First-principles data

An O atom (bonded to 4 Zn; 2.79 Å from the defect) at an O vacancy holding two H (charge 0; as two H on metals; the missing O was bonded to 2 In and 2 Zn; nearest metals Zn at 1.9 Å, In at 2.2 Å, In at 2.5 Å, Zn at 2.7 Å and Zn at 3.6 Å) in amorphous In-Zn oxide (In:Zn = 1:5) was studied in LAK on r²SCAN geometries (remark: such values missed their lab check; a learned potential made the glass), where its oxygen-17 quadrupolar coupling C_Q equals 3.50 MHz.

Within RPBE ΔSCF on r²SCAN+rVV10 geometries, a C atom (in C6H18HfN3; bonded to 3 H and N; one of 6 alike) of reacted Hf(NMe2)4 (split into C6H18HfN3 (on Mo and O) and C2H6N (on Mo)) on half-monolayer (2×1) phase of O in triply coordinated sites on Mo(110) (coverage 0.89 per nm²) (remark: not checked against measurements; other products may be lower) is found to have a core-level C 1s binding-energy shift (relative to C bonded to 3 H and N in gaseous Hf(NMe2)4, a mean over 8 such atoms, after adding the adsorbate-free surface's work function) of -0.68 eV.

a bilayer of GaSe-type In2SSe (S-In-In-Se from the bottom) with its upper layer shifted 1/6 of the cell's long diagonal from AbbA AccA stacking (sites lettered from the bottom, anions in capitals, AbbA BaaB is at 1/3) was studied in r²SCAN+rVV10 (remark: not checked against measurements), where its stacking energy relative to AbbA BaaB equals 53.42 meV per unit cell, its van der Waals gap (distance between facing atomic planes) equals 3.498 Å and its ΔV (top vacuum − bottom vacuum) equals 351.6 mV.

Within HSE06-D3(BJ) on r²SCAN+rVV10 geometries, a parallel heterobilayer of MgBr$_{2}$ on SnSe$_{2}$ with AbC BcA stacking (sites lettered from the bottom, anions in capitals, strained to a common lattice) (remark: not checked against measurements; sensitive to the layer spacing, which this method didn't relax) is found to have a stacking energy relative to AbC AbC of 5.89 meV per unit cell.